Calculated properties

1. MoWTaP₃ (space group Cm, monoclinic): r2SCAN energy of formation -0.70 eV per atom
2. Cd₂Ti (space group P6/mmm, hexagonal): r2SCAN (remark: doubtful: the cells may be in different spin or electronic states, so their differences needn't come from the stated change) Drude plasma energy (mean over directions) 3.911 eV, Drude plasma energy (in the basal plane) 3.100 eV, Drude plasma energy (along c) 5.163 eV, resistivity times mean free path, ρλ (mean over directions) 13.17 10⁻¹⁶ Ω m², resistivity times mean free path, ρλ (in the basal plane) 16.57 10⁻¹⁶ Ω m², resistivity times mean free path, ρλ (along c) 9.343 10⁻¹⁶ Ω m²